First-principles data

Pb3Sn2SeTe4 in No. 139 by HSE -> cell length a 4.521 Å, lattice parameter c 31.93 Å, density 7.372 g/cm³, mean NN distance 3.148 Å, min. internuclear distance 3.041 Å
Ba2MgAu4Si3 in P-4m2, As substituting for Si (4-fold site), 1 in 12 by r²SCAN -> cell length a 4.549 Å, lattice parameter c 10.66 Å, doped-site bond distance d_avg, averaged over the 4 nearest neighbours 2.880 Å, volume change per atom 0.697 %
SnGe6STe6 in No. 8, neutral missing Ge atom (site 3 of 6), 42-atom simulation cell, with respect to the elemental phases by HSE (remark: doubtful: it includes the strain energy of another functional's geometry) -> formation energy 0.7 eV
NaP in P212121, (001) surface, 15.1 Å film by GGA-PBEsol -> conduction band minimum below the vacuum level 1.5 eV
SrMoO4 (strontium molybdenum oxide) in No. 14, (001) facet, slab thickness = 3.5 Å by HSE -> calculated VBM–CBM gap 6.0 eV
MgZrRhIn in F-43m, (110) surface, 9.3 Å film by PET-MAD-S 1.6 (machine-learned potential) -> surface formation energy 1.2 J/m²
intermetallic Ir2AuZn3 in No. 12, In incorporated on the Zn sublattice (8-fold site), 1 of 12 replaced by optPBE-vdW -> density of states N(E) averaged over approximately EF ± 0.4 eV 0.253 states/eV per atom
TiMn2O6 (titanium manganese oxide) in No. 162, (10-10) facet, slab thickness = 16.5 Å by r2SCAN+rVV10 (remark: not the ground state) -> largest atomic spin magnetic moment 2.574 μ_B
ordered Sn0.1875Si0.3125Ge0.5 in No. 160, Sb incorporated on the Ge sublattice (site 5 of 8), 1 of 24 replaced by r²SCAN -> density of states N(E) averaged over approximately EF ± 0.4 eV 0.140 states/eV per atom
intermetallic VAu3 in No. 139, neutral Au antisite on the vanadium site, 32 atoms/cell by r²SCAN -> density of states N(E) averaged over approximately EF ± 0.4 eV 0.603 states/eV per atom, degree of spin polarisation around EF 4.44 %, net spin magnetic moment per cell 3.003 μ_B, largest atomic spin magnetic moment 2.639 μ_B
intermetallic Nb6Mo5Co in No. 12 by GGA-PBEsol -> density of states N(E) averaged over approximately EF ± 0.4 eV 0.689 states/eV per atom
Ra2TlTaO6 (radium thallium tantalum oxide) in No. 225, Zn incorporated on the Tl sublattice, 1 of 4 replaced by HSE -> calculated largest spacing between adjacent energy levels near the Fermi level 3.250 eV, calculated ε(lowest unoccupied) − ε(highest occupied) 0.000 eV, net spin magnetic moment per cell 1 μ_B, largest atomic spin magnetic moment 0.090 μ_B
L10 AuCu in No. 123, Pt incorporated on the Au sublattice, 1 of 16 replaced by r2SCAN+SOC -> substitutional energy -0.3 eV
PdGeTe in No. 198 by r²SCAN -> cell length a 6.328 Å
In4Al2NP5 in No. 6, Ge incorporated on the Al sublattice (site 2 of 2), 1 of 4 replaced by OFR2 (remark: doubtful: it includes the strain energy of another functional's geometry) -> substitutional energy 1.6 eV
CsMnBiCl6 in P312, neutral Bi interstitial, 27-atom cell by DSH -> calculated largest spacing between adjacent energy levels near the Fermi level 3.227 eV, calculated ε(lowest unoccupied) − ε(highest occupied) 3.227 eV, net spin magnetic moment per cell 14 μ_B, largest atomic spin magnetic moment 4.671 μ_B
body-centered cubic Nb, substitutional Zn dopant, 1 of 32 replaced by HSE -> density of states N(E) averaged over approximately EF ± 0.4 eV 1.089 states/eV per atom
intermetallic Ta4Au in No. 69, (001) facet, slab thickness = 11.3 Å by BEEF-vdW -> work function 5.0 eV
Ra2YMoO6 (radium yttrium molybdenum oxide) in No. 225, neutral Y antisite on the Ra site, 30 atoms/cell by r²SCAN (remark: doubtful: the cell's symmetry or starting geometry may have kept it from a lower structure) -> average outward breathing displacement of the defect's nearest neighbours -0.124 Å, maximum host-atom displacement Δr_max 0.194 Å
K2IrO4 (potassium iridium oxide) in No. 12, (001) facet, slab thickness = 11.6 Å by GGA-PBEsol -> work function 3.1 eV
RbSnInCl6 in P312, (11-20) surface, 3.5 Å film by GGA-PBEsol -> conduction band minimum below the vacuum level 3.6 eV
half-Heusler DyPtSb by GGA-PBEsol -> density of states N(E) averaged over approximately EF ± 0.2 eV 2.863 states/eV per atom, average band velocity magnitude at EF 0.476 10⁵ m/s, degree of spin polarisation around EF -94.82 %, largest atomic spin magnetic moment 4.805 μ_B
intermetallic MoCo2Pt, thin (100)-oriented layer, ~7 Å thick, outermost Co replaced by Rh by TM (remark: doubtful) -> work function 5.0 eV
Pb7S5Se2 in R-3m, neutral Pb vacancy (site 3 of 4), 42-atom cell, from the pure elements by DFT-LDA (remark: doubtful: it includes the strain energy of another functional's geometry) -> formation energy 2.5 eV